Calculated properties

transition-state theory on rev-vdW-DF2 with r2SCAN+rVV10's prefactor predicts that Cr_1 on monolayer MoSe2 (remark: the same calculation in r2SCAN+rVV10 missed its lab check on barriers; a closer site of lower spin may have been missed) has a single-path hopping rate in the most favourable direction at 25 °C of 8.9e+08 s⁻¹, a single-path hopping rate in the most favourable direction at 100 °C of 4.8e+09 s⁻¹, a single-path hopping rate in the most favourable direction at 250 °C of 3.3e+10 s⁻¹ and a single-path hopping rate in the most favourable direction at 400 °C of 9.7e+10 s⁻¹.
transition-state theory on PBEsol with r2SCAN+rVV10's prefactor gives a single molybdenum atom on the (100) face of tungsten (remark: the same calculation in r2SCAN+rVV10 missed its lab check on barriers) a single-path hopping rate in the most favourable direction at 25 °C of 1.6e-18 s⁻¹, a single-path hopping rate in the most favourable direction at 100 °C of 2.1e-12 s⁻¹, a single-path hopping rate in the most favourable direction at 250 °C of 2e-05 s⁻¹ and a single-path hopping rate in the most favourable direction at 400 °C of 0.15 s⁻¹.
transition-state theory on PBEsol predicts that a single Rh adatom on one layer of pseudomorphic Co on Rh(111) (remark: not checked against measurements; a lower site may have been missed; it's partly embedded in the top layer; the added element's arrangement is assumed) has a single-path hopping rate in the most favourable direction at 25 °C of 1.2e+08 s⁻¹, a single-path hopping rate in the most favourable direction at 100 °C of 9.4e+08 s⁻¹, a single-path hopping rate in the most favourable direction at 250 °C of 1e+10 s⁻¹ and a single-path hopping rate in the most favourable direction at 400 °C of 3.8e+10 s⁻¹.
transition-state theory on PBEsol with r2SCAN+rVV10's prefactor predicts that a single silver atom on the (0001) face of rhenium (remark: the same calculation in r2SCAN+rVV10 missed its lab check on barriers) has a single-path hopping rate in the most favourable direction at 25 °C of 1.1e+10 s⁻¹ and a single-path hopping rate in the most favourable direction at 100 °C of 2.9e+10 s⁻¹.